{"compound": "SrZnO2", "space_group": "Pnma", "method": "GLLB-SC", "computed Eg,dir − Eg (GLLB-SC) [eV]": 0.00}
{"compound": "Sr4Bi2O", "space_group": "I4mm", "method": "GLLB-SC", "computed Eg,dir − Eg (GLLB-SC) [eV]": 0.14}
{"compound": "KNaBi2Te4", "space_group": "R-3m", "method": "GLLB-SC", "computed Eg,dir − Eg (GLLB-SC) [eV]": 0.28}
{"compound": "rock-salt CaO", "space_group": "Fm-3m", "method": "GLLB-SC", "computed Eg,dir − Eg (GLLB-SC) [eV]": 0.30}
{"compound": "K₂ZrO₂(O₂)", "space_group": "P-1, no. 2", "method": "GLLB-SC", "computed Eg,dir − Eg (GLLB-SC) [eV]": 0.04}